Calculated properties

[HSE06+D3(BJ)] H interstitial near the amorphous SiO2/monolayer MoS2 interface, 0.4 Å into the monolayer MoS2 from interface 2, bonded to 1 O at charge +1, bonded to 1 S at charge -1, Fermi level at the VBM of monolayer MoS2, against H2 molecules (remark: one site in one model; not converged with the cell's size; not checked against measurements): formation energy of the -1 charge state = 3.24 eV
[r2SCAN+rVV10] otherwise clean InP(111)A-2×2, reaction H2(g) + CH3* → H* + CH4(g) (exchange with a surface group; the molecule's H atom bonds to the surface group's C atom, and the rest of the molecule stays on the surface) at a surface In atom, a neighbouring P bears H, 1.80 nm² cell: ZPE correction to the activation barrier, relative to the adsorbed state = 0.01 eV, zero-point energy correction to the transition-state energy relative to the separated reactants = 0.06 eV, ZPE contribution to the adsorption energy of the precursor state before reaction = 0.06 eV, zero-point vibrational energy (ZPVE) correction to the reaction energy between separated reactants and separated products = 0.15 eV